Calculated properties

| crystal | space group | system | method | remark | result |
|---|---|---|---|---|---|
| PbLi<sub>2</sub>Na<sub>2</sub>Sb<sub>2</sub> | - | (10-11)-oriented slab, ~8 Å thick, indexed on the ordered crystal's axes | TM | - | E<sub>vac</sub> − E<sub>CBM</sub> 3.30 eV |
| GaInNb<sub>4</sub>B<sub>2</sub> | P-6m2 | neutral Ga-on-In antisite defect (Ga<sub>In</sub>), supercell size: 32 atoms, reference: pure elements | HSE | doubtful: it includes the strain energy of another functional's geometry | formation energy -0.12 eV |
| MoZrSeTe<sub>3</sub> | P3m1 | Sb-for-Te substitution (Sb<sub>Te</sub>) (site 3 of 3), 1/12 substitution | r2SCAN+SOC | doubtful: it includes the strain energy of another functional's geometry | ΔE<sub>sub</sub> 1.46 eV |
| Zn<sub>3</sub>Pd<sub>5</sub>Sr<sub>4</sub> | P-6m2 | Mg-for-Zn substitution (Mg<sub>Zn</sub>) (site 2 of 2), 1/9 substitution | HSE | - | ΔE<sub>sub</sub> 0.24 eV |